Calculated properties

Formula  Symmetry  Case  Functional  E$_{f}$ [eV]
GdNi$_{3}$  No. 166  Vac$_{\mathrm{Ni}}^{0}$ center, Ni-rich  DFT-r2SCAN  1.16